Simulation summary

lead monotelluride in P6₃/mmc, hexagonal (started as NiAs type) was studied in DFT (PBEsol), where its Hill shear modulus equals 20.30 GPa, its modulus of elasticity (Hill average) equals 52.55 GPa, its elastic stiffness c11 equals 54.43 GPa, its elastic stiffness c12 equals 30.16 GPa, its elastic stiffness c13 equals 36.62 GPa and its elastic stiffness c33 equals 75.82 GPa. When PbTe (Fm-3m) is measured, the Young's modulus is 54.1 GPa (300 K, ultrasonic pulse-echo). When PbTe (cubic, Fm-3m) is measured, the shear modulus is 22 GPa (polycrystal, 293 K).
Within HSE12s, Ag2 Ca2 F2 S1 Te1 in P4mm, tetragonal is found to have a calculated bandgap energy of 1.55 eV.
Within DFT (PBEsol), UFeGa5 in P4/mmm is found to have a length of lattice vector a of 4.200 angstrom, a c-axis lattice parameter of 6.593 angstrom, a density of 9.174 g/cm^3, a ⟨d_NN⟩ of 2.586 angstrom, a min. Fe–1NN distance of 2.451 angstrom and a longest Fe–X distance (X = first-shell neighbor) of 2.451 angstrom. When UFeGa5 (P4/mmm) is measured, a = 4.261, c = 6.734 Å (HoGa5Co type).
Within DFT (r2SCAN), Cd1 Cu1 La3 Si2 Zn2 in Amm2, orthorhombic (on the lattice of Sc3CuZn2CdSi2) is found to have a ⟨d_NN⟩ of 2.608 angstrom and an average nearest-neighbor distance at the 15-coordinate La site of 3.101 angstrom.
chalcopyrite zinc silicon diphosphide was studied in r2SCAN50, where its calculated bandgap energy equals 4.10 eV. Measurements on it find a band gap of 2.07 eV (chalcopyrite).
Within DFT (PBEsol), Li1 Ni5 in P-62m, hexagonal is found to have a volume per atom of 10.4 Å³/atom.
Within PET-OMat-S (machine-learned potential), WAu3 in Pmmn (-0.75% uniaxial strain along [010]) is found to have a volume per atom of 17.3 Å³/atom.
I1 Li1 Ni2 O6 in R3, rhombohedral was studied in DFT (r2SCAN), where its magnetic moment equals 0.00 μB/atom.
Within DFT (r2SCAN), Al4 Cu1 Ni1 Rh2 in Amm2, orthorhombic (at 10 GPa) is found to have a length of lattice vector a of 4.139 angstrom, a b of 5.650 angstrom, a c-axis lattice parameter of 8.364 angstrom, a density of 7.402 g/cm^3 and a ⟨d_NN⟩ of 2.489 angstrom.
Within DFT (PBEsol), Cs2NbO3F in I4mm is found to have a lowest optical phonon frequency at Γ (imaginary shown as negative) of -138.5 cm-1, an average high-frequency dielectric constant of 4.123, a directionally averaged long-wavelength refractive index of 2.031 and a birefringence Δn (n_e − n_o) of -0.313.
zinc telluride was studied in DFT (PBEsol), where its relative energy E_rel vs. the P63mc (form 1) polymorph equals -3.09 meV/atom.
L10 manganese aluminum was studied in TPSS, where its density of electronic states g(E) within roughly 0.2 eV on either side of the Fermi level equals 0.513 states/eV per atom, its Fermi-surface average of v_F equals 4.787 10⁵ m/s, its spin polarisation near the Fermi level equals -37.74 % and its max. atomic spin moment m_s equals 2.348 μ_B. Measurements on MnAl (τ, P4/mmm) find an ordered moment of 1.94 μB (for Mn).
Co1 Ge1 V1 in P4/nmm, tetragonal was studied in rMS-RPBEl, where its volume per atom equals 14.4 Å³/atom.
Within SevenNet-0 (machine-learned potential), BaRuF6 in R-3m is found to have a ΔE_f of -2.58 eV atom⁻¹.
Cl4 Li2 Mg1 in Cmmm, orthorhombic was studied in SCAN+rVV10, where its calculated E_g^dir equals 6.800 eV.
Within DFT (LDA), Bi1 Cu1 Te2 in I-42d, tetragonal is found to have a volume per atom of 32.7 Å³/atom.